Simulation summary

With SOGGA, we obtain for V$_{4}$Ni (space group #69) a density of electronic states g(E) within roughly 0.2 eV on either side of the Fermi level of 1.387 states/eV per atom.